HISS predicts that a H_i center in 2H-AlN (spin state with total moment 1 μB for defect charge 0 and 0 μB for defect charge -1) (remark: one charge is never the lowest (negative U); such barriers missed their lab check, and real ones can be far lower) has a classical capture barrier from the configuration-coordinate curves (electron capture at charge 0) of 0.82 eV, a Marcus capture barrier (electron capture at charge 0) of 0.93 eV, a classical capture barrier from the configuration-coordinate curves (hole capture at charge -1) of 0.63 eV and a Marcus capture barrier (hole capture at charge -1) of 0.29 eV.
HISS gives interstitial Pt in beta-Si3N4 (P63/m) (net spin 0 μB at charge +2 and 1 μB at charge +1) (remark: the spin is unsure; a lower electronic state was found; such barriers missed their lab check, and real ones can be far lower) a classical capture barrier from the configuration-coordinate curves (hole capture at charge +1) of 0.01 eV and a Marcus capture barrier (hole capture at charge +1) of 0.01 eV.
r²SCAN predicts that Cu on Hf's site in monoclinic HfO2 (P21/c) (net spin 1 μB at charge 0 and 2 μB at charge -1, in a metastable form at charge -1) (remark: the same atoms are lower as another defect; a lower electronic state was found; one vibration describes it poorly; the host also self-traps holes; from an extrapolated curve; such barriers missed their lab check, and real ones can be far lower) has a classical capture barrier from the configuration-coordinate curves (hole capture at charge -1) of 0.45 eV and a Marcus capture barrier (hole capture at charge -1) of 0.20 eV.
DD-r2SCAN gives a Hf_Al center in alpha-Al2O3 (R-3c, rhombohedral) (spin state with total moment 1 μB for defect charge 0 and 0 μB for defect charge -1) (remark: a lower electronic state was found; one vibration describes it poorly; such barriers missed their lab check, and real ones can be far lower) a classical capture barrier from the configuration-coordinate curves (electron capture at charge 0) of 0.25 eV and a Marcus capture barrier (electron capture at charge 0) of 0.09 eV.